Computed values

[r2SCAN molecular dynamics] F/Si(100) at a coverage of 13.5 atoms/nm² (starting from the clean p(2×2) buckled-dimer surface), one impact of a neutral 50 eV Ar atom, incident at 55° from the normal, on a line that passes 1.98 Å from F 1.0 Å above the top and 0.81 Å from F 0.9 Å above the top, slab at 0 K (remark: the slab is thin for this impact; one trajectory, not a mean): maximum depth d_max of Ar below the topmost host atom (negative above it) = -1.31 Å
[r2SCAN molecular dynamics] free monolayer of h-BN, one impact of a neutral 25 eV Ar atom, incident along the normal, aimed at a point 0.1 Å from the middle of the widest gap between the top atoms, on a line that passes 1.35 Å from N at the top and 1.38 Å from B at the top, slab at 0 K (remark: one trajectory, not a mean): maximum depth d_max of Ar below the topmost host atom (negative above it) = -0.71 Å, r_min(projectile–B) over the trajectory = 1.83 Å, r_min(projectile–N) over the trajectory = 1.94 Å, maximum B recoil energy in the slab = 1.80 eV, maximum N recoil energy in the slab = 3.21 eV
[r2SCAN molecular dynamics] bare Si0.5Ge0.5(100), with buckled dimers (p(2×2)), one impact of a neutral 50 eV Ar atom, incident along the normal, on a line that passes 0.68 Å from Ge 4.4 Å below the top and 1.25 Å from Si 5.8 Å below the top, slab at 0 K (remark: the slab is thin for this impact; one trajectory, not a mean): maximum depth d_max of Ar below the topmost host atom (negative above it) = 5.26 Å